Compound, Space group, Functional, ε1 at 633 nm, Imaginary relative permittivity (2nk) at 633 nm
Ga5Rh4Ni, No. 123, DFT-r2SCAN, 1.6, 14
SnIn2BiTe4, No. 10, r2SCAN+rVV10, -11, 39
HgBa, No. 221, DFT-r2SCAN, -8.1, 11
tetradymite-type Hf2PTe2, No. 166, r2SCAN+rVV10, 11, 7.0
Pt2MgLa, No. 166, DFT-r2SCAN, -0.53, 20
MoTi2Si, No. 123, DFT-r2SCAN, 9.1, 31
Pt5ZrAs, No. 123, DFT-r2SCAN, 14, 29
MnNdGe, No. 129, DFT-r2SCAN, 6.7, 22
Sc2NiAl, Pmm2, DFT-r2SCAN, 4.4, 15
Zn3Ir2Sr, No. 63, DFT-r2SCAN, -0.69, 13
TaNb2Zn, P4mm, DFT-r2SCAN, -4.7, 28
Sn4Pd3Ir, No. 6, DFT-r2SCAN, 0.99, 23
Pd6TiTe, No. 123, DFT-r2SCAN, 0.52, 31
Sn3La6N2, No. 139, DFT-r2SCAN, 6.3, 12
ZnSrGe3, No. 107, DFT-r2SCAN, 5.4, 14
Zn2Rb2SbAs, No. 187, r2SCAN+rVV10, 12, 4.5
ZnRh2Ti, No. 123, DFT-r2SCAN, 7.2, 25
ZnAu6Zr2, No. 12, DFT-r2SCAN, 6.4, 19
Ni5Mn, No. 65, DFT-r2SCAN, -7.9, 26
YSc6Se8, Fm-3m, DFT-r2SCAN, 0.30, 1.2
GaIrNiNb, No. 119, DFT-r2SCAN, 7.6, 32
La6NTe5, No. 12, r2SCAN+rVV10, 3.3, 2.7
Zr2MoB6, P6/mmm, DFT-r2SCAN, -1.2, 14
PdAsTe, No. 198, DFT-r2SCAN, 4.4, 22
ScZrRuAg, P4mm, DFT-r2SCAN, 1.4, 16
Zn5AgPd, No. 74, DFT-r2SCAN, -8.3, 15
Ru2Mo3N, No. 213, DFT-r2SCAN, -4.1, 43
NiLaSi2, No. 63, DFT-r2SCAN, 1.9, 17
LaMg6Ag2, P4/mmm, DFT-r2SCAN, -16, 18
LaMg3Rh8, R3m, DFT-r2SCAN, -14, 21
Ru2La, No. 194, DFT-r2SCAN, -8.2, 35
AlMg14Sb, No. 38, DFT-r2SCAN, -31, 15